First-principles data

We ran rev-vdW-DF2 on the reaction Zr(CH3O)* → Zr* + CH3O* on Si-terminated ZrSi2(021) (axes c < a < b) (remark: this method puts whole depositions too far uphill) and found that its ΔE_rxn (species adsorbed separately) is 0.43 eV. When the reaction Si-Si + H2 → Si-H + H-Si of one molecule with one Si-Si bond in SiN:H (Si-rich, amorphous, H content 13 at.%, model Si52N56H16) (one typical scissile bond of 2.37 Å, first coordination shell of the attacked Si: 1 H, 2 N, 1 Si, of the leaving Si: 2 N, 2 Si at 105°, 115° and 124° from the bond) is calculated with rev-vdW-DF2 on r2SCAN+rVV10 geometries (remark: the same calculation in r2SCAN+rVV10 missed its lab check on reaction energies; the glass is a bond-switching model), the net reaction energy E_rxn (reference: molecule in vacuum and empty glass matrix, negative values favorable) is -0.08 eV. When the ligand transfer F* + AlCl(CH3)2 → Cl* + AlF(CH3)2, which hands Cl to a top In atom (originally bonded to 6 F; already with 1 Cl in place of as many F) on (01-12)-oriented InF3 surface (cell area 1.17 nm²) is calculated with HSE06-D3(BJ)//r2SCAN+rVV10 (remark: not checked against measurements; other bonds change too), the reaction energy from the deepest bound state found to the separated products is 2.36 eV. When the reaction Ti-O + NH3 → Ti-NH2 + H-O of one molecule with one Ti-O bond in glassy SrTiO3 (one typical site, d(Ti–O) = 1.78 Å, ∠Ti–O–X = 99°, 108° and 133° to this bond, attacked Ti coordination 4 O, leaving O coordination 1 Ti + 3 Sr) is calculated with r2SCAN+rVV10 (remark: this method missed its lab check on reaction energies; a learned potential made the glass; other bonds change too; the search is unsure in glasses with a metal; the attacked bond doesn't fully break), the net reaction energy E_rxn (reference: molecule in vacuum and empty glass matrix, negative values favorable) is 1.43 eV.